{"formula": "clean (100) facet of the cubic polymorph of TaN (distorted structure)", "case": "N atom (bonded to 2 C and Zr, and to Ta of the surface; N-C 1.47 Å, N-Zr 2.19 Å, N-surface Ta 2.31 Å) of intact adsorbed ZrCp(NMe2)3, coverage 0.65 per nm²", "xc": "r2SCAN+rVV10", "remark": "the thin slab distorts; the surface is metastable, as it has a lower form", "height above the adsorbate-free surface's top heavy atom [Å]": 1.7}
{"formula": "bare Al(111)", "case": "O atom (bonded to C and Si; O-C 1.44 Å, O-Si 1.61 Å; one of 2 alike) of intact adsorbed Si(OEt)4, coverage 0.91 per nm²", "xc": "r2SCAN+rVV10", "height above the adsorbate-free surface's top heavy atom [Å]": 4.4}
{"formula": "clean GaN(10-10) slab", "case": "Cl atom (bonded to Si; Cl-Si 2.09 Å; one of 2 alike) of intact adsorbed Si2Cl6, coverage 1.01 per nm²", "xc": "r2SCAN+rVV10", "remark": "partly dissociated, with a bond stretched by over 18%; at best metastable, as a reacted form is lower", "height above the adsorbate-free surface's top heavy atom [Å]": 3.2}